r²SCAN run on Al₇GaLa₂ [P-4m2], point defect Tl_Al (site 3 of 5), 2.86% Tl doping finished: near-Fermi-level density of states (DOS, window half-width ≈ 0.4 eV) = 0.461 states/eV per atom